Calculated properties

the F atom adsorbed on H-terminated Co(0001) (one H per fcc hollow) (θ = 1.19 nm⁻²) was studied in RPBE (remark: at best metastable, as a reacted form is lower in r2SCAN+rVV10), where its closest bonding distance of adsorbate F to surface Co equals 2.13 Å.